{"formula": "HfO2 in the tetragonal P42/nmc structure with Pb replacing 6.25% of the cations, charge-balanced by vacancies on 3.12% of the O sites", "case": "stress-free, one quasi-random Hf30Pb2O62 cell", "xc": "r2SCAN+rVV10", "remark": "this method missed its lab check; the tetragonal cell is distorted, and is tetragonal only on average", "mean static permittivity (at fixed strain)": 27.0, "lowest principal static permittivity (at fixed strain)": 23.9, "middle principal static permittivity (at fixed strain)": 26.9, "highest principal static permittivity (at fixed strain)": 30.3}
{"formula": "unsupported (001) slab of rutile TiO2 (space group P42/mnm) containing 10 cation layers", "case": "2×2 cell, with 4 × (O replaced by NH) on each face per 84 Å² cell", "xc": "PBEsol on r2SCAN+rVV10 geometries", "remark": "not checked against measurements", "surface energy (mean of both faces, relative to the crystal and free NH3 and H2O at 0 K) [J/m²]": 2.03, "energy change from the bare film (per O replaced by NH, taking up NH3 and giving off H2O, negative if favorable) [eV]": 0.936}
{"formula": "ZrO2 in the polar orthorhombic Pca2_1 phase", "case": "(101) film at -2% biaxial strain, single domain, axis 1 the long one and 3 along the polarization as counted from fluorite", "xc": "DFT (LDA)", "remark": "not checked against measurements", "piezoelectric constant d33,f of a clamped film (along its normal) [pm/V]": -5.26}
{"formula": "bond scission of adsorbed BF2 that gives BF* and F* on ruthenium (0001)", "xc": "r2SCAN+rVV10//rev-vdW-DF2", "remark": "not checked against measurements", "reaction energy (each species adsorbed separately) [eV]": 0.10}
{"formula": "c-silicon", "case": "Mg substitutional (Mg_Si), net spin 2 μB at charge 0 and 1 μB at charge -1", "xc": "DD-r2SCAN", "remark": "the spin is unsure; such values missed their lab check", "emission width at 0 K (hole capture at charge -1) [eV]": 0.10}
{"formula": "gaseous Ir(C2H4)2", "case": "name: bis(ethylene)iridium", "xc": "ωB97X-D3(BJ)", "Ir-C distance (center to ligand) [Å]": 2.118, "C2H4-Ir-C2H4 angle [degrees]": 180}
{"formula": "F on O's site in amorphous In-Ga-Zn oxide (In:Ga:Zn = 2:2:1)", "case": "at an O site originally bonded to In at 2.05 Å, In at 2.07 Å, In at 2.14 Å", "xc": "DFT-HSE06", "remark": "a learned potential made the glass; not checked against measurements; one site in one model; includes a lasting rearrangement of the glass", "transition level below conduction band (+1/-1) [eV]": -0.86}
{"formula": "o-hafnium oxide", "sg": "Pca2_1", "case": "Cu interstitial (Cu_i)", "xc": "DD-RSH-CAM", "remark": "a lower state may be missing; the carriers may be the host's own; this method missed its lab check on levels", "emission width at 300 K (electron capture at charge +2) [eV]": 0.77}
{"formula": "amorphous indium-gallium oxide (1:1 In:Ga)", "case": "Ga atom (neighbours O at 1.83, 1.84 and 1.88 Å; H at 1.58 Å; nearest metal Ga at 2.97 Å; 1.58 Å from the defect) at an O vacancy holding one H (charge 0; as H on metal; the missing O was bonded to 2 In and 1 Ga; nearest metals Ga at 1.8 Å, In at 2.3 Å, In at 2.6 Å, In at 3.7 Å and In at 3.7 Å)", "xc": "HSE06 on r2SCAN geometries", "remark": "not checked against measurements; a learned potential made the glass; it may ionize in a larger cell; this method's Ga and In couplings were 30 to 70% too small in two measured radicals; the isotropic part lacks core polarization; this form is never the stable one in HSE06", "isotropic ⁶⁹Ga hyperfine coupling [MHz]": 174, "principal ⁶⁹Ga hyperfine value (smallest in size) [MHz]": 167, "principal ⁶⁹Ga hyperfine value (middle in size) [MHz]": 167, "principal ⁶⁹Ga hyperfine value (largest in size) [MHz]": 188}
{"formula": "WSSe-on-WSe2 heterobilayer in AbA BaB registry (Se-W-S with Se at the interface)", "case": "sites lettered from the bottom, anions in capitals, strained to a common lattice", "xc": "HSE06 on r2SCAN+rVV10 geometries", "remark": "not checked against measurements", "valence band maximum relative to the vacuum above (at Γ) [eV]": -6.042, "share of the valence band maximum on layer 1 from the bottom [%]": 21, "share of the valence band maximum on layer 2 from the bottom [%]": 79, "conduction band minimum relative to the vacuum above (at K) [eV]": -4.185, "share of the conduction band minimum on layer 1 from the bottom [%]": 0.00, "share of the conduction band minimum on layer 2 from the bottom [%]": 100}
{"formula": "P + Re system (two neutral atoms in free space)", "case": "lowest electronic state found, relative to the separate atoms", "xc": "scalar-relativistic ωB97M-V", "remark": "not checked against measurements; lacks spin-orbit coupling, which matters here", "interaction energy (0.9 Å apart) [eV]": 194.7, "interaction energy (1 Å apart) [eV]": 121.0, "interaction energy (1.1 Å apart) [eV]": 76.08, "interaction energy (1.2 Å apart) [eV]": 48.46, "interaction energy (1.3 Å apart) [eV]": 30.11, "interaction energy (1.4 Å apart) [eV]": 17.42}
{"formula": "β-Si3N4(0001) termination carrying 6.0 NH2 + 6.0 NH per nm²", "case": "F atom (in a molecule with no bond to the surface; bonded to H; accepting an H bond from N, donating an H bond to N) of intact adsorbed HF, coverage 0.67 per nm²", "xc": "r2SCAN+rVV10", "bond length F-H [Å]": 1.02, "hydrogen-bond length from H to its acceptor (accepted from N) [Å]": 2.14, "hydrogen-bond length from H to its acceptor (donated to N) [Å]": 1.47, "height above the adsorbate-free surface's top heavy atom [Å]": 1.5}